First-principles data

With r2SCAN, we obtain for Li3LuP2 (P-3m1) a compression modulus of 67 GPa. Calculations on Tm4ZrN5 (C2/m) with r2SCAN yield a compression modulus of 204 GPa. Calculations on NiSb2 (Pnnm) with r2SCAN yield a compression modulus of 96 GPa. Calculations on Si3 Y4 (I-43d) with r2SCAN yield a compression modulus of 73 GPa. Calculations on Nb5Ir (Cmmm) with r2SCAN yield a compression modulus of 212 GPa. Calculations on Ni1 S3 Y4 (R-3m) with LDA yield a compression modulus of 98 GPa. Calculations on LaBiO3 (R3c) with r2SCAN+rVV10 yield a compression modulus of 63 GPa. With r2SCAN, we obtain for Cu1 Na1 S3 Zr1 (Pnma) a compression modulus of 43 GPa.